First-principles data

[DFT (PBEsol)] zinc-blende Ge0.5Si0.5 (No. 216), O interstitial defect (O(i)), ordered model, neutral (remark: from a small supercell, whose images affect the defect strongly): nearest-neighbor O–Si distance = 1.63 Å, nearest-neighbor O–Ge distance = 1.82 Å, separation of oxygen from its 2nd nearest neighbouring germanium atom = 2.82 Å, separation of oxygen from its 2nd nearest neighbouring silicon atom = 3.02 Å, O–Si distance (3rd nearest Si atom) = 3.04 Å